{"formula": "intermetallic Ti3MoGa", "sg": "No. 63", "xc": "DFT-r2SCAN", "size of the Ga NMR quadrupolar coupling CQ [MHz]": 2.35, "frequency of the uppermost Ga NQR line [MHz]": 1.30}
{"formula": "La2Pd3Ga4Ge", "sg": "P-4m2", "xc": "DFT-r2SCAN", "size of the Ge NMR quadrupolar coupling CQ [MHz]": 48.5, "frequency of the uppermost Ge NQR line [MHz]": 8.08}